Computed values

crystal  symmetry  case  method  remark  result
ordered BeSe$_{0.5}$S$_{0.5}$  No. 31  wavelength: 248, thickness: 2000, diameter: 50, bias: 3, gap: HSE06, bands: semilocal, shift: 0.9  a photodiode's simulation (drift-diffusion from r2SCAN+rVV10 and HSE06, with an input set by hand)  with an input set by hand  PD bandwidth 16.60 GHz; QE (λ = 248 nm) 2 %; bandwidth × quantum efficiency 0.32 GHz; photodiode saturation current density 1703.9 A/cm²
Ca$_{2}$GaIn$_{2}$O$_{8}$Sc  No. 11  wavelength: 193, thickness: 2000, diameter: 80, bias: 5, gap: HSE06, bands: semilocal  a photodiode's simulation (drift-diffusion, with HSE06's gap and AMSET on r2SCAN's bands)  -  PD bandwidth 6.19 GHz; QE (λ = 193 nm) 100 %; bandwidth × quantum efficiency 6.19 GHz; photodiode saturation current density 753.4 A/cm²
RbS$_{2}$Ta  No. 194  wavelength: 850, thickness: 1500, diameter: 20, bias: 2, gap: HSE06, bands: hse06  a photodiode's simulation (drift-diffusion, with HSE06's gap and carriers and r2SCAN+rVV10's spectrum)  -  PD bandwidth 5.50 GHz; QE (λ = 850 nm) 100 %; bandwidth × quantum efficiency 5.50 GHz; photodiode saturation current density 316.9 A/cm²
CLaSY  No. 160  wavelength: 850, thickness: 600, diameter: 5, bias: 1.2, gap: HSE06, bands: hse06  a photodiode's simulation (drift-diffusion, with HSE06's gap and carriers and r2SCAN's spectrum)  -  PD bandwidth 27.66 GHz; QE (λ = 850 nm) 100 %; bandwidth × quantum efficiency 27.65 GHz; photodiode saturation current density 16632.8 A/cm²